## monoclinic K₂LaO₄Y (P2/m), strontium at the potassium position (Sr_K) (site 2 of 2), substitution level 1/8
HSE06 results
remark: doubtful: it includes the strain energy of another functional's geometry
substitution energy E_sub: 0.41 eV

## Ca4Sn2N, (001) film, about 7 Å thick (on the ordered crystal's own axes)
LDA results
density of states within about 0.2 eV of the Fermi energy: 0.607 states/eV per atom

## tetragonal Li₄NpO₅ (I4/m), neutral interstitial hydrogen (Hᵢ), 30 atoms per supercell
PBEsol results
M_tot per cell: 4 μB
max. atomic spin moment ms: 1.393 μB

## tetragonal Hf₂Si (I4/mcm), palladium at the silicon position (Pd_Si), substitution level 1/8
rMS-RPBEl results
density of states within about 0.4 eV of the Fermi energy: 0.640 states/eV per atom

## Ag2HgGeS3Te (Cm), (010) surface, 8.0 Å film
mBEEF results
ionization potential: 6.26 eV

## ZrTi6Sn4 (R-3m)
r2SCAN results
lattice constant a: 5.705 Å
cell length c: 22.57 Å
volumetric mass density: 6.682 g/cm³
nearest-neighbor distance averaged over all atoms: 2.817 Å
average distance between Sn and its 10 nearest neighbours: 2.966 Å

## La2W2O9 (P-1), Sc substituting for W (5-fold site), 1 in 4
r2SCAN+rVV10 results
M_tot per cell: 3 μB
max. atomic spin moment ms: 0.746 μB

## orthorhombic Al₂CuMo (Cmmm), neutral molybdenum monovacancy (V_Mo), 32 atoms per supercell
MS-B86bl results
density of states within about 0.4 eV of the Fermi energy: 0.355 states/eV per atom

## Nb3As2P (Imm2)
GAM results
density of states within about 0.4 eV of the Fermi energy: 0.261 states/eV per atom

## triclinic H₂I₂O₃Pb₃ (P1̄), neutral iodine monovacancy (V_I) (1-fold site), 40-atom simulation cell, with respect to the elemental phases
HSE06 results
remark: doubtful: it includes the strain energy of another functional's geometry
defect formation energy: 2.66 eV

## (100)-oriented tetragonal GaScY surface (P4/nmm), d_slab = 12.7 Å
HSEsol results
WF: 2.94 eV

## (010)-oriented orthorhombic KLi₂Sb surface (Pmmn), d_slab = 14.0 Å
HISS+SOC results
remark: doubtful: it includes the strain energy of another functional's geometry
surface formation energy: 0.36 J/m²

## SrMg2P2O8 (P-3), (10-11) surface, 7.8 Å film
HSE06 results
surface formation energy: 0.46 J/m²

## orthorhombic GeHfPd (Cmc2₁)
PET-OMAD-S (machine-learned potential) results
volume per atom: 17.0 A^3/atom

## (010)-oriented monoclinic CoNi₃Pd surface (Cm), d_slab = 5.1 Å
HSE06 results
calculated bandgap energy: 0.00 eV

## rhombohedral GeSb₂Te₄ (R3̄m)
PBEsol results
lattice constant a: 4.246 Å
cell length c: 38.82 Å
volumetric mass density: 6.793 g/cm³
nearest-neighbor distance averaged over all atoms: 2.982 Å
shortest nearest-neighbor distance: 2.933 Å
observed: a = 4.24, c = 41.125 Å (stable, layered), density 6.467 g/cm³ (stable, layered, calculated from lattice parameters)

## rhombohedral AlCo₂Cu₅ (R3̄m), nickel at the cobalt position (Ni_Co), 12.5% Ni doping
PBEsol results
lattice constant a: 2.544 Å
cell length c: 49.28 Å
average distance from the impurity site to the 12 nearest atoms: 2.521 Å
relative change in mean atomic volume: 0.053 %

## rhombohedral BiCu₄P₁₀ (R3m), germanium at the bismuth position (Ge_Bi), substitution level 1/4
r2SCAN results
substitution energy E_sub: -0.12 eV

## (100)-oriented orthorhombic Ga₂LaZn₅ surface (Immm), d_slab = 10.1 Å
r2SCAN results
remark: doubtful
density of states within about 0.2 eV of the Fermi energy: 0.401 states/eV per atom

## W2MoCo3 (Pmm2), (110) surface, 6.4 Å film
AM05 results
remark: doubtful: it includes the strain energy of another functional's geometry
surface formation energy: 3.07 J/m²

## hexagonal Sc₂SeTe (P6̄m2)
PET-OMat-S (machine-learned potential) results
Voigt–Reuss–Hill shear modulus: 34.25 GPa
Young's modulus E in the Hill approximation: 88.00 GPa
stiffness matrix element C11: 94.08 GPa
stiffness matrix element C12: 34.04 GPa
stiffness matrix element C13: 68.88 GPa
stiffness matrix element C33: 121.7 GPa

## (110)-oriented tetragonal CoIr₂Ru surface (P4/mmm), d_slab = 5.7 Å
optPBE-vdW results
remark: doubtful
magnetic moment per atom: 0.30 μB/atom

## monoclinic MoSe₄Ta (Cm), free-standing 2D crystal, 1-layer
HSE06+D3(BJ) results
remark: doubtful: this k-mesh is coarse for a metal
EA: 5.23 eV

## hexagonal Rh₅W (P6̄2m)
r2SCAN results
volume per atom: 14.0 A^3/atom